Calculations on a (010)-cut slab of La2 Pd2 Rh1 Sn3 Y1 (t_film ≈ 13 Å, surface ∥ parent {10-10}_hex, Lu replacing the outermost La) with SOGGA yield a WF of 3.51 eV.

Calculations on Cu1 Ti1 Zr1(1 1 0) surface (#107) (thickness t = 8.6 Å) with DFT (LDA) yield a WF of 4.06 eV.

With hybrid DFT (HSE06), we obtain for Fe2 Ni1 Pd3(1 0 0) surface (#12) (thickness t = 11.8 Å) a WF of 4.29 eV.

Calculations on As2 Mg2 Y1(10-11) surface (#164) (thickness t = 13.1 Å) with DFT (r2SCAN) yield a WF of 2.35 eV.

Calculations on a (111)-cut slab of Nb1 W1 (thickness ≈ 7 Å, Mo substituted for the outermost Nb) with AM05 yield a WF of 3.69 eV.

With DFT-PBEsol, we obtain for a (100)-cut slab of In1 Mg1 Pt2 (~8 Å thick ({110} of the parent tetragonal lattice), outermost In replaced by Al) a WF of 4.38 eV.

With AM05, we obtain for Ag5 La4 Sr1(1 1 0) surface (#123) (thickness t = 10.7 Å) (remark: doubtful: the cells may differ in a second way, such as a distortion that only some of them made, so their differences needn't come from the stated change) a WF of 1.96 eV.

With hybrid DFT (HSE06), we obtain for the (10-10) surface of LaCu3Ge2 (P63/mmc) (10.6 Å film) a WF of 4.28 eV.

With hybrid DFT (HSE06), we obtain for Nb1 Ni1 Ta1(1 1 0) surface (#69) (thickness t = 6.3 Å) a WF of 4.17 eV.

Calculations on Ru5 Si4 Ta1(1 0 1) surface (#123) (thickness t = 5.7 Å) with SG4 yield a WF of 4.66 eV.

Calculations on Ag1 Sb1 Sn1(1 1 0) surface (#216) (thickness t = 4.8 Å) with LAK (remark: doubtful) yield a WF of 4.43 eV.

Calculations on Cu2 Ti3(1 1 0) surface (#139) (thickness t = 4.3 Å) with DFT-PBEsol yield a WF of 4.40 eV.

With DFT-PBEsol, we obtain for I incorporated on the Te sublattice (I_Te) (6-fold site) in a sheet of Bi3 Te4 (25% I doping) (remark: doubtful) a WF of 4.44 eV.

With DFT-PBEsol, we obtain for Ni1 Sc1(1 1 0) surface (#221) (thickness t = 17.7 Å) a WF of 3.59 eV.

Calculations on Ba2 Ga1 Mg2(0 1 0) surface (#15) (thickness t = 11.1 Å) with r2SCAN+D3(BJ) yield a WF of 2.99 eV.

With DFT (LDA), we obtain for Bi1 Cs2 F6(10-10) surface (#164) (thickness t = 22.4 Å) a WF of 5.38 eV.

With DFT-PBEsol, we obtain for the (10-10) surface of C14 Laves phase ScTc2 (P63/mmc) (4.5 Å film) a WF of 3.78 eV.

Calculations on In1 Zn1 Zr2(1 0 0) surface (#139) (thickness t = 6.5 Å) with BEEF-vdW yield a WF of 3.88 eV.

Calculations on ordered Ta0.8Nb0.2Mo(1 1 0) surface (#123) (thickness t = 9.0 Å) with HSEsol yield a WF of 4.77 eV.

Calculations on a (11-20)-cut slab of Co2 Ni1 Si5 Ta1 (≈8-Å-thick layer with the outermost Co substituted by Ir, indices in the ordered crystal's lattice basis) with DFT-PBEsol yield a WF of 4.76 eV.

Calculations on Au3 Bi1 Mg2(1 1 0) surface (#123) (thickness t = 4.7 Å) with HSE12s (remark: doubtful) yield a WF of 3.89 eV.

With hybrid DFT (HSE06), we obtain for Ca1 Ga1 Pt1(11-20) surface (#187) (thickness t = 8.6 Å) a WF of 3.66 eV.

Calculations on As1 Fe1 K1(1 0 0) surface (#129) (thickness t = 9.6 Å) with DFT-PBEsol yield a WF of 2.43 eV.

Calculations on Al4 Ir1 Ni1 Rh2(10-10) surface (#166) (thickness t = 6.0 Å) with DFT (r2SCAN) yield a WF of 4.46 eV.

Calculations on the (110) surface of Hf4IrAu (P4/mmm) (9.1 Å film) with hybrid DFT (HSE06) yield a WF of 3.95 eV.

Calculations on C2 N1 Zr3(10-10) surface (#164) (thickness t = 5.7 Å) with hybrid DFT (HSE06) yield a WF of 4.10 eV.

With DFT (r2SCAN), we obtain for Sb1 Te1 Y2(11-20) surface (#166) (thickness t = 6.5 Å) a WF of 3.40 eV.

Calculations on the (0001) surface of PtCu3 (P63/mmc) (10.6 Å film) with TM yield a WF of 5.17 eV.

With r2SCAN+rVV10+SOC, we obtain for Pt4 Rh1(10-11) surface (#166) (thickness t = 4.8 Å) a WF of 5.68 eV.

Calculations on Ca1 S2 Y1(1 1 0) surface (#123) (thickness t = 5.5 Å) with hybrid DFT (HSE06) yield a WF of 1.99 eV.

Calculations on Nb1 Ni1 Si1(1 0 0) surface (#129) (thickness t = 7.1 Å) with DFT-PBEsol yield a WF of 4.41 eV.

Calculations on Al substituting for Sn in a sheet of NbSn2S6 (1 in 8) with r2SCAN+D3(BJ) yield a WF of 6.12 eV.